Calculated properties

PBE gives a neutral W vacancy (V_W) in tungsten hemiboride (I4/mcm) (under -2% of biaxial strain in the (001) plane, 24-atom cell) a DOS near EF (about ±0.4 eV) of 0.472 states/eV per atom.
PBE predicts that I-site Te (Te_I) in a sheet of YCI (1 in 8) has a DOS near EF (about ±0.4 eV) of 0.262 states/eV per atom.
r2SCAN predicts that Cd-site Al (Al_Cd) in niobium cadmium phosphide (Nb₂Cd₃P₄) (P4̄3m) (1 in 12) has a DOS near EF (about ±0.4 eV) of 0.545 states/eV per atom.
PBEsol gives cobalt copper rhodium oxide (CoCuRh₄O₈) (F4̄3m) (remark: doubtful) a DOS near EF (about ±0.4 eV) of 0.452 states/eV per atom and a spin polarization near the Fermi level of -36.17 %.
SCAN gives Ta substituting for Zr in C15 ZrV2 (Fd-3m) (1 in 8) (remark: doubtful) a DOS near EF (about ±0.4 eV) of 1.661 states/eV per atom.
LDA predicts that TaSi₃C₂Ge₂ (Pm) has a DOS near EF (about ±0.4 eV) of 0.213 states/eV per atom.
r2SCAN gives intermetallic CaHgBi (F4̄3m) a DOS near EF (about ±0.4 eV) of 0.531 states/eV per atom.
PBE predicts that Al-site Cd (Cd_Al) (next to 6 Al and 6 Nb) in niobium molybdenum aluminum carbide (NbMoAlC) (P6̄m2) (12.5% Cd) has a DOS near EF (about ±0.4 eV) of 0.487 states/eV per atom.
r2SCAN predicts that C-site S (S_C) in TaNbCN (P3m1) (1 in 9) has a DOS near EF (about ±0.4 eV) of 0.447 states/eV per atom.
PBEsol predicts that Sn₂Si₆Ge₃C₅ (Imm2) has a DOS near EF (about ±0.4 eV) of 0.138 states/eV per atom.
r2SCAN gives Ti-site Zr (Zr_Ti) (site 6 of 7) in Ti₇C₃N₄ (R3m) (14.3% Zr) a DOS near EF (about ±0.4 eV) of 0.301 states/eV per atom.
r2SCAN gives Ba₅SrGaBiO₂ (Pmm2) a DOS near EF (about ±0.4 eV) of 0.317 states/eV per atom.
RPBE gives a neutral Te vacancy (V_Te) (site 2 of 2) in a sheet of molybdenum(IV) telluride (36-atom cell) a DOS near EF (about ±0.4 eV) of 0.316 states/eV per atom.
r2SCAN predicts that intermetallic IrPtRh₄Co₆ (P1) has a DOS near EF (about ±0.4 eV) of 0.887 states/eV per atom, a spin polarization near the Fermi level of -38.62 %, a largest on-site spin moment of 2.195 μB and an energy of mixing ΔE_mix (reference states: IrRh₂Co₃ and PtRh₂Co₃, both in space group Cm) of 1.705 meV/atom.
RPBE predicts that hafnium tungsten titanium oxide (HfW₂TiO₈) (Cmmm) has a DOS near EF (about ±0.4 eV) of 0.394 states/eV per atom.
PBE predicts that intermetallic BaSrAl₇Ga (Cm) has a DOS near EF (about ±0.4 eV) of 0.289 states/eV per atom and an energy of mixing ΔE_mix (reference states: BaSrGa₈ and BaSrAl₈, both in space group C2/m) of -7.846 meV/atom.